DFT results

Within r²SCAN, MnPdGe [No. 189] is found to have an energy of the cheapest swap of two unlike atoms of 0.58 eV.
Within HSE06+D3, Bi2GeS4 [No. 166] is found to have a net magnetic moment of 0.00 μB/atom.
S_i in BaNb7O9 [No. 123] was studied in r²SCAN, where its binding energy of one added S atom equals -1.74 eV, its volume that one added S atom takes up equals 18.4 Å³ and its change of the cell's net moment with one S atom added equals 0.36 μB.
The (01-15) surface of Y4BSe3 [R-3m] was studied in r²SCAN, where its adsorption energy of whole N2 in r2SCAN equals -2.00 eV.
MgCuAs [Pnma] was studied in r²SCAN, where its shear modulus equals 41 GPa and its Young's modulus equals 106 GPa.
A (1 0 3) slab of Ti3Tc2Cd [No. 123] (slab: large) was studied in r²SCAN, where its adsorption energy of F by r2SCAN equals -2.636 eV.
Within r²SCAN, a (0 1 0) slab of Tl2B2Se7 [No. 15] is found to have a surface energy of 0.12 J/m2.
Within r²SCAN, BaNi2Al5 [No. 71] is found to have a density of 4.43 g/cm³, an energy above competing phases of 30 meV/atom, a cohesive energy of 4.14 eV/atom and a states at Fermi level of 0.31 per eV per atom.
The (001) surface of Li3Ce4O4S4 [I-42m] was studied in r²SCAN, where its ionization energy equals 1.98 eV.
A (1 0 4) slab of Ag3Al [No. 129] was studied in r²SCAN, where its work function equals 4.36 eV.
Within r²SCAN, a (10-14) slab of Nb4Au [No. 166] is found to have a work function of 3.61 eV.
CaAl2O4 [No. 63] was studied in r²SCAN, where its formation energy equals -3.24 eV/atom. When CaAl2O4 (orthorhombic) is measured, the formation enthalpy is -2326 kJ/mol.